Simulation summary

Calculations on monoclinic Ta2Nb3Te4 [Cm] with DFT-PBEsol yield a mean separation ⟨d⟩ between niobium and its 7 closest neighbors of 2.862 angstrom and a mean separation ⟨d⟩ between tantalum and its 7 closest neighbors of 2.831 angstrom.
With DFT-r2SCAN, we obtain for monoclinic Ta3NbCr4B8 [Cm] a mean separation ⟨d⟩ between niobium and its 7 closest neighbors of 2.342 angstrom and a mean separation ⟨d⟩ between tantalum and its 7 closest neighbors of 2.342 angstrom.